At the r²SCAN+U level, Li2MnSiO4 (space group Pc) shows an electron effective mass m$_{n}$* (density of states) of 0.51 m_0, an effective density of states in the conduction band at 300 K of 9.2e+18 per cm³, a ΔE to next CB (same spin) of 1.42 eV, a m$_{h}$* of 15 m_0, a hole DOS mass m$_{dh}$ of 13 m_0 and a N$_{v}$ at 300 K of 1.2e+21 per cm³.

At the r2SCAN level, Au$_{2}$O$_{4}$Ra (space group I4$_{1}$/a) shows an electron effective mass m$_{n}$* (density of states) of 9.7 m_0, an effective density of states in the conduction band at 300 K of 7.6e+20 per cm³, an energy separation to the next conduction band of 0.12 eV, a m$_{h}$* of 4.3 m_0, a hole DOS mass m$_{dh}$ of 8.9 m_0 and a N$_{v}$ at 300 K of 6.7e+20 per cm³.

At the r2SCAN level, AuGaZr (space group F$\bar{4}$3m) shows an electron effective mass m$_{n}$* (density of states) of 1.3 m_0, an effective density of states in the conduction band at 300 K of 3.6e+19 per cm³, an energy separation to the next conduction band of 0.97 eV, a m$_{h}$* of 1.2 m_0, a hole DOS mass m$_{dh}$ of 5.2 m_0 and a N$_{v}$ at 300 K of 3e+20 per cm³.

At the r²SCAN+rVV10 level, F$_{2}$Fr$_{3}$I (space group Immm) shows an electron effective mass m$_{n}$* (density of states) of 0.33 m_0, an effective density of states in the conduction band at 300 K of 4.8e+18 per cm³, an energy separation to the next conduction band of 1.14 eV, a m$_{h}$* of 2.6 m_0, a hole DOS mass m$_{dh}$ of 4.8 m_0 and a N$_{v}$ at 300 K of 2.6e+20 per cm³.

At the r²SCAN+rVV10 level, NaPb2GaBr6 (space group R3) shows an electron effective mass m$_{n}$* (density of states) of 3.4 m_0, an effective density of states in the conduction band at 300 K of 1.6e+20 per cm³, an energy separation to the next conduction band of 0.00 eV, a m$_{h}$* of 2.1 m_0, a hole DOS mass m$_{dh}$ of 2.0 m_0 and a N$_{v}$ at 300 K of 7e+19 per cm³.

According to r2SCAN, scheelite-type Mo$_{2}$NaO$_{8}$Tm (space group I$\bar{4}$) has an electron effective mass m$_{n}$* (density of states) of 4.0 m_0, an effective density of states in the conduction band at 300 K of 2e+20 per cm³, an energy separation to the next conduction band of 0.43 eV, a m$_{h}$* of 3.3 m_0, a hole DOS mass m$_{dh}$ of 6.9 m_0 and a N$_{v}$ at 300 K of 4.5e+20 per cm³.

According to r²SCAN+rVV10, LaRhTe (space group F$\bar{4}$3m) has an electron effective mass m$_{n}$* (density of states) of 1.6 m_0, an effective density of states in the conduction band at 300 K of 5.2e+19 per cm³, an energy separation to the next conduction band of 0.91 eV, a m$_{h}$* of 0.33 m_0, a hole DOS mass m$_{dh}$ of 1.0 m_0 and a N$_{v}$ at 300 K of 2.5e+19 per cm³.

At the r²SCAN+U level, BaCo$_{4}$LuO$_{7}$ (space group Pna2$_{1}$) shows an electron effective mass m$_{n}$* (density of states) of 9.3 m_0, an effective density of states in the conduction band at 300 K of 7.1e+20 per cm³, a ΔE to next CB (same spin) of 0.00 eV, a separation between the spin-up and spin-down conduction band minima of 1.78 eV, a m$_{h}$* of 13 m_0 and a hole DOS mass m$_{dh}$ of 8.2 m_0.

According to r²SCAN+rVV10, Ra$_{2}$S$_{4}$V (space group P2$_{1}$/m) has an electron effective mass m$_{n}$* (density of states) of 5.6 m_0, an effective density of states in the conduction band at 300 K of 3.4e+20 per cm³, a ΔE to next CB (same spin) of 0.03 eV, a m$_{h}$* of 20 m_0, a hole DOS mass m$_{dh}$ of 11 m_0 and a N$_{v}$ at 300 K of 8.9e+20 per cm³.

According to r2SCAN, Ca$_{2}$IrO$_{5}$Sr (space group Immm) has an electron effective mass m$_{n}$* (density of states) of 6.8 m_0, an effective density of states in the conduction band at 300 K of 4.4e+20 per cm³, a ΔE to next CB (same spin) of 0.05 eV, a m$_{h}$* of 0.51 m_0, a hole DOS mass m$_{dh}$ of 2.5 m_0 and a N$_{v}$ at 300 K of 1e+20 per cm³.

At the r²SCAN+U level, Mn$_{2}$O$_{5}$Sr$_{2}$ (space group Cmmm) shows an electron effective mass m$_{n}$* (density of states) of 2.1 m_0, an effective density of states in the conduction band at 300 K of 7.6e+19 per cm³, a ΔE to next CB (same spin) of 0.26 eV, a m$_{h}$* of 0.68 m_0, a hole DOS mass m$_{dh}$ of 2.2 m_0 and a N$_{v}$ at 300 K of 8.1e+19 per cm³.

According to r²SCAN+rVV10, hexagonal BiK$_{3}$ (space group P6$_{3}$cm) has an electron effective mass m$_{n}$* (density of states) of 0.11 m_0, an effective density of states in the conduction band at 300 K of 9.2e+17 per cm³, an energy separation to the next conduction band of 1.39 eV, a m$_{h}$* of 7.1 m_0, a hole DOS mass m$_{dh}$ of 25 m_0 and a N$_{v}$ at 300 K of 3.1e+21 per cm³.

According to r²SCAN+rVV10, PuSc$_{2}$Te$_{6}$Tl$_{3}$ (space group C2/m) has an electron effective mass m$_{n}$* (density of states) of 14 m_0, an effective density of states in the conduction band at 300 K of 1.3e+21 per cm³, a ΔE to next CB (same spin) of 0.00 eV, a m$_{h}$* of 0.47 m_0, a hole DOS mass m$_{dh}$ of 0.52 m_0 and a N$_{v}$ at 300 K of 9.5e+18 per cm³.

According to r²SCAN+rVV10, C11H18CdO10 (space group P-1) has an electron effective mass m$_{n}$* (density of states) of 3.9 m_0, an effective density of states in the conduction band at 300 K of 1.9e+20 per cm³, an energy separation to the next conduction band of 0.05 eV, a m$_{h}$* of 33 m_0, a hole DOS mass m$_{dh}$ of 15 m_0 and a N$_{v}$ at 300 K of 1.4e+21 per cm³.

According to r²SCAN+U, F$_{5}$InMn (space group Immm) has an electron effective mass m$_{n}$* (density of states) of 0.52 m_0, an effective density of states in the conduction band at 300 K of 9.4e+18 per cm³, a ΔE to next CB (same spin) of 2.24 eV, a m$_{h}$* of 4.3 m_0, a hole DOS mass m$_{dh}$ of 6.3 m_0 and a N$_{v}$ at 300 K of 3.9e+20 per cm³.

According to r2SCAN, ClF$_{6}$K$_{2}$Sb (space group P1) has an electron effective mass m$_{n}$* (density of states) of 0.96 m_0, an effective density of states in the conduction band at 300 K of 2.4e+19 per cm³, an energy separation to the next conduction band of 2.96 eV, a m$_{h}$* of 12 m_0, a hole DOS mass m$_{dh}$ of 10 m_0 and a N$_{v}$ at 300 K of 8.4e+20 per cm³.